Task: estimate the PBE result for WVN2 [P63/mmc] (+3.6% uniaxial strain along [11-20], other dimensions held).
Answer: calculated Eg 0.00 eV

Task: estimate the HSE06@PBE result for NaP2BiSe6 [P2_1] (remark: doubtful: the k-points may have missed a band edge, or a crossing of bands).
Answer: calculated Eg 2.52 eV